Simulation summary

ordered In0.5Ga0.5Sb [Pmn21] | r²SCAN+D3(BJ)-ATM | theoretical minimum direct energy gap 0.173 eV [lab value: In0.5Ga0.5Sb (alloy, F-43m): band gap 0.43 eV]
Pb3Cd2Te5 [C2/m] | PBE (remark: doubtful: the gap is so narrow that the bands may be crossed or inverted) | theoretical minimum direct energy gap 0.746 eV